- bare (111)-oriented copper surface, ordered monolayer of the phosphonic acid C2H7O3P (R-PO(OH)2 → RPO3H* + ½ H2, R = ethyl), molecules packed at 4.55 per nm², 1 to a cell: optB88-vdW on rev-vdW-DF2 geometries (remark: not checked against measurements) reaction energy per molecule relative to the uncoated surface and gas-phase molecules (negative = favorable) -1.66 eV
- adsorbate-free monoclinic HfO₂(1̄11) surface, ordered monolayer of the thiol C4H10S (R-SH → RS* + H*, R = butyl, H* on a surface anion), molecules packed at 4.58 per nm², 2 to a cell: optB88-vdW on rev-vdW-DF2 geometries (remark: not checked against measurements; protons moved, so the layer isn't quite the equation's product) reaction energy per molecule relative to the uncoated surface and gas-phase molecules (negative = favorable) -1.59 eV
- bare (101)-oriented anatase TiO₂ substrate, ordered monolayer of the carboxylic acid C7H6O2 (R-COOH → RCOO* + H*, R = phenyl, H* on a surface anion), molecules packed at 3.45 per nm², 2 to a cell: BEEF-vdW on rev-vdW-DF2 geometries (remark: not checked against measurements) reaction energy per molecule relative to the uncoated surface and gas-phase molecules (negative = favorable) -1.12 eV
- bare (0001)-oriented ruthenium surface, ordered monolayer of the thiol C6H6S (R-SH → RS* + ½ H2, R = phenyl), molecules packed at 3.17 per nm², 1 to a cell: optB88-vdW on rev-vdW-DF2 geometries (remark: not checked against measurements) reaction energy per molecule relative to the uncoated surface and gas-phase molecules (negative = favorable) -2.56 eV